Compound & Case & Functional & Si–N interatomic distance for the new bond in the product structure [Å] \\
\hline
AlN(10$\bar{1}$0) slab whose top Al atoms each carry one NH$_{2}$ and whose top N atoms each carry one H & reaction N-H* + Si2Cl6 → N-Si(SiCl3)Cl2* + HCl (first ligand exchange; SiCl3 = trichlorosilyl), 0.93 nm² surface cell & r2SCAN+rVV10 & 1.68 \\